Calculated properties

When MgCdCo$_{4}$O$_{8}$ (F$\bar{4}$3m) is calculated with GGA-PBE, the mean electron effective mass is 0.80 electron masses. We ran GGA-PBEsol on α-CsCl (Pm-3m) and found that its mean electron effective mass is 0.45 electron masses. We ran LDA on β-GaS and found that its mean electron effective mass is 0.59 electron masses. When MgCd4S4Te (I-4m2) is calculated with GGA-PBE, the mean electron effective mass is 0.12 electron masses. When SiC$_{2}$O$_{6}$ (C222) is calculated with r²SCAN, the mean electron effective mass is 0.58 electron masses. When SnSi$_{2}$S$_{3}$O$_{3}$ (P1) is calculated with GGA-PBEsol, the mean electron effective mass is 0.46 electron masses. We ran PBE+D3(BJ) on a two-dimensional structure of Bi$_{2}$Sb$_{4}$Se$_{6}$Te$_{3}$ (C2/m) (2 layers) and found that its mean electron effective mass is 0.10 electron masses. When Sc$_{2}$TiSiO$_{7}$ (Cm) is calculated with LAK, the mean electron effective mass is 3.21 electron masses. We ran GGA-PBE on HfZrSiGeO$_{8}$ (I$\bar{4}$m2) (remark: doubtful) and found that its mean electron effective mass is 1.60 electron masses. We ran GGA-PBEsol on Ga₄TeSeS₂ (Pm, No. 6) and found that its mean electron effective mass is 0.32 electron masses. We ran GGA-PBEsol on Ca$_{3}$MgSe$_{4}$ (Pm$\bar{3}$m) and found that its mean electron effective mass is 0.17 electron masses. When Y$_{2}$Ga$_{3}$Al$_{3}$N$_{8}$ (Pm) is calculated with optB88-vdW, the mean electron effective mass is 0.26 electron masses.